Simulation summary

1. tetragonal rutile tin(IV) oxide, point defect Al_Sn, charge 0, spin 1/2, about C2v symmetry, nucleus: O with 1 Al at 1.95 Å and 2 Sn at 2.06 to 2.07 Å, 2.74 Å from the atom with the most spin, mean of 4 alike: PBEsol on HSE06 geometries isotropic ¹⁷O hyperfine constant A_iso -2.70 MHz, ¹⁷O anisotropic hfi parameter (A∥ − a)/2 -9.56 MHz, oxygen-17 quadrupole coupling constant (QCC) 4.74 MHz, site spin magnetisation (Voronoi-cell integration) 0.061 electrons
2. quartz (silicon(IV) oxide) (P3₂21, No. 154), point defect Ir_Si, charge -3, spin 1, about C1 symmetry, nucleus: O with 1 Si at 1.56 Å and 1 Ir at 2.00 Å, 2.0 Å from the atom with the most spin: DD-PBE0 on HSE06 geometries (remark: the ground state is unsure) isotropic ¹⁷O hyperfine constant A_iso 0.77 MHz, ¹⁷O anisotropic hfi parameter (A∥ − a)/2 -4.31 MHz, oxygen-17 quadrupole coupling constant (QCC) -5.41 MHz, site spin magnetisation (Voronoi-cell integration) 0.063 electrons
3. orthorhombic disilicon dinitride oxide (Cmc2₁, No. 36), point defect Cu_Si, charge 0, spin 3/2, about C1 symmetry, nucleus: O with 1 Si at 1.60 Å and 1 Cu at 1.81 Å, 1.81 Å from the atom with the most spin: DFT-HSE06 isotropic ¹⁷O hyperfine constant A_iso -17.0 MHz, ¹⁷O anisotropic hfi parameter (A∥ − a)/2 5.12 MHz, oxygen-17 quadrupole coupling constant (QCC) -3.98 MHz, EFG asymmetry (Vxx − Vyy)/Vzz 0.14, site spin magnetisation (Voronoi-cell integration) 0.171 electrons, local s-channel spin population (PAW-sphere projection) 0.007 electrons
4. bixbyite diindium trioxide (Ia3̄, No. 206), point defect Fe_In, charge 0, spin 5/2, on the In site with 6 O at a mean 2.19 Å, about C2 symmetry, nucleus: O with 3 In at 2.12 to 2.19 Å and 1 Fe at 2.16 Å, 2.16 Å from the atom with the most spin, mean of 2 alike: PBEsol on HSE06 geometries isotropic ¹⁷O hyperfine constant A_iso -6.66 MHz, ¹⁷O anisotropic hfi parameter (A∥ − a)/2 -3.19 MHz, oxygen-17 quadrupole coupling constant (QCC) 1.23 MHz, site spin magnetisation (Voronoi-cell integration) 0.100 electrons
5. alpha-aluminum(III) oxide, point defect Ge_Al, charge -2, spin 1/2, about C3 symmetry, nucleus: O with 4 Al at 1.87 to 1.99 Å, 2.86 Å from the atom with the most spin, mean of 3 alike: DD-PBE0 on HSE06 geometries (remark: this charge is never the stable one) isotropic ¹⁷O hyperfine constant A_iso -55.0 MHz, ¹⁷O anisotropic hfi parameter (A∥ − a)/2 -5.49 MHz, oxygen-17 quadrupole coupling constant (QCC) 2.46 MHz, site spin magnetisation (Voronoi-cell integration) 0.052 electrons
6. monoclinic indium gallium zinc oxide (P2/m, No. 10), point defect Li_Zn, Ga and Zn ordered in rows, charge 0, spin 1/2, about C1 symmetry, nucleus: O with 1 Li at 1.95 Å and 3 In at 2.13 to 2.14 Å, 2.84 Å from the atom with the most spin: DD-PBE0 on HSE06 geometries isotropic ¹⁷O hyperfine constant A_iso -6.04 MHz, ¹⁷O anisotropic hfi parameter (A∥ − a)/2 -6.05 MHz, oxygen-17 quadrupole coupling constant (QCC) 2.73 MHz, site spin magnetisation (Voronoi-cell integration) 0.033 electrons
7. monoclinic hafnium(IV) oxide, point defect Wᵢ, charge +3, spin 1/2, about C1 symmetry, nucleus: O with 1 W at 2.05 Å and 4 Hf at 2.13 to 2.51 Å, 2.05 Å from the atom with the most spin: DFT-HSE06 isotropic ¹⁷O hyperfine constant A_iso -6.00 MHz, ¹⁷O anisotropic hfi parameter (A∥ − a)/2 -5.29 MHz, oxygen-17 quadrupole coupling constant (QCC) -3.04 MHz, EFG asymmetry (Vxx − Vyy)/Vzz 0.83, site spin magnetisation (Voronoi-cell integration) 0.039 electrons, local s-channel spin population (PAW-sphere projection) 0.001 electrons
8. monoclinic ZrO2 (P21/c), C on O's site next to interstitial H, charge 0, spin 1/2, on the O site with 3 Zr at a mean 2.09 Å, about C1 symmetry, nucleus: O with 3 Zr at 2.06 to 2.16 Å, 2.9 Å from the atom with the most spin: PBEsol on HSE06 geometries (remark: this charge is never the stable one) isotropic ¹⁷O hyperfine constant A_iso -7.95 MHz, ¹⁷O anisotropic hfi parameter (A∥ − a)/2 -5.08 MHz, oxygen-17 quadrupole coupling constant (QCC) -0.56 MHz, site spin magnetisation (Voronoi-cell integration) 0.037 electrons
9. zinc-blende Si₀.₅Ge₀.₅ (F4̄3m, No. 216), Hᵢ-Oᵢ complex, an ordered alloy, charge 0, spin 1/2, about Cs symmetry, nucleus: O with 1 Si at 1.63 Å and 1 Ge at 1.85 Å, part of the defect, 2.6 Å from the atom with the most spin: DFT-HSE06 (remark: this charge is never the stable one) isotropic ¹⁷O hyperfine constant A_iso -83.9 MHz, ¹⁷O anisotropic hfi parameter (A∥ − a)/2 -3.53 MHz, site spin magnetisation (Voronoi-cell integration) 0.050 electrons, local s-channel spin population (PAW-sphere projection) 0.009 electrons, l = 1 component of the spin population in the atom's PAW sphere 0.017 electrons
10. hexagonal germanium(IV) oxide, point defect V_Ge, charge -1, spin 1/2, about C1 symmetry, nucleus: O with 2 Ge at 1.74 to 1.75 Å, 2.87 Å from the atom with the most spin: r2SCAN on HSE06 geometries (remark: this charge is never the stable one; in a test radical the isotropic part was over 25% off the all-electron value) isotropic ¹⁷O hyperfine constant A_iso -13.3 MHz, ¹⁷O anisotropic hfi parameter (A∥ − a)/2 -3.84 MHz
11. anatase TiO2 (I41/amd), Al on Ti's site, charge +1, spin 1, about Cs symmetry, nucleus: O with 1 Al at 1.98 Å and 2 Ti at 2.10 to 2.28 Å, with the most spin, mean of 2 alike: r2SCAN on HSE06 geometries (remark: a lower, rearranged state exists; in a test radical the isotropic part was over 25% off the all-electron value) isotropic ¹⁷O hyperfine constant A_iso -48.2 MHz, ¹⁷O anisotropic hfi parameter (A∥ − a)/2 -60.4 MHz
12. β-gallium sesquioxide (C2/m, No. 12), point defect P_O, charge 0, spin 1/2, on the O site with 3 Ga at a mean 1.91 Å, about Cs symmetry, nucleus: O with 3 Ga at 1.84 to 1.96 Å, 3.16 Å from the atom with the most spin, mean of 2 alike: DD-PBE0 on HSE06 geometries (remark: this charge is never the stable one) isotropic ¹⁷O hyperfine constant A_iso -18.3 MHz, ¹⁷O anisotropic hfi parameter (A∥ − a)/2 -3.90 MHz, oxygen-17 quadrupole coupling constant (QCC) 6.69 MHz, site spin magnetisation (Voronoi-cell integration) 0.027 electrons
13. HfZrO4 (Pc), La on Zr's site, polar orthorhombic phase, Hf and Zr in alternate (001) planes, charge +2, spin 3/2, about C1 symmetry, nucleus: O with 2 Hf at 2.09 to 2.32 Å, 1 Zr at 2.26 Å and 1 O at 2.29 Å, 2.81 Å from the atom with the most spin: r2SCAN on HSE06 geometries (remark: a lower, rearranged state exists; the ground state is unsure; the defect's images may have set the spin's place; in a test radical the isotropic part was over 25% off the all-electron value) isotropic ¹⁷O hyperfine constant A_iso -25.1 MHz, ¹⁷O anisotropic hfi parameter (A∥ − a)/2 -27.7 MHz
14. β-Si3N4 (P63/m), C on N's site next to interstitial O, charge +2, spin 1/2, on the N site with 3 Si at a mean 1.73 Å, about C1 symmetry, nucleus: O with 1 C at 1.38 Å and 2 Si at 1.78 to 1.81 Å, part of the defect, 1.38 Å from the atom with the most spin: r2SCAN on HSE06 geometries (remark: in a test radical the isotropic part was over 25% off the all-electron value) isotropic ¹⁷O hyperfine constant A_iso -16.1 MHz, ¹⁷O anisotropic hfi parameter (A∥ − a)/2 -9.06 MHz
15. tetragonal zirconium(IV) silicate (I4₁/amd, No. 141), point defect V_O, charge -1, spin 1/2, about Cs symmetry, nucleus: O with 1 Si at 1.61 Å and 2 Zr at 2.21 to 2.26 Å, 2.26 Å from the atom with the most spin: PBEsol on HSE06 geometries isotropic ¹⁷O hyperfine constant A_iso 3.52 MHz, ¹⁷O anisotropic hfi parameter (A∥ − a)/2 -0.70 MHz, site spin magnetisation (Voronoi-cell integration) 0.017 electrons
16. zincite (zinc monoxide), Cu_Zn-F_O complex, charge +1, spin 1/2, about Cs symmetry, nucleus: O with 1 Cu at 1.90 Å and 3 Zn at 1.99 to 2.00 Å, 1.9 Å from the atom with the most spin: DFT-HSE06 isotropic ¹⁷O hyperfine constant A_iso -41.0 MHz, ¹⁷O anisotropic hfi parameter (A∥ − a)/2 -17.4 MHz, oxygen-17 quadrupole coupling constant (QCC) -2.28 MHz, EFG asymmetry (Vxx − Vyy)/Vzz 0.02, site spin magnetisation (Voronoi-cell integration) 0.098 electrons, local s-channel spin population (PAW-sphere projection) 0.005 electrons